AlN in the NaCl (B1) structure containing 4.17% lithium and 4.17% tantalum on the metal sites, fully relaxed, single Al44Li2Ta2N48 SQS / HSE06 on r2SCAN+rVV10 geometries (remark: this method missed its lab check) / computed VBM–CBM gap (counting any defect levels) 3.01 eV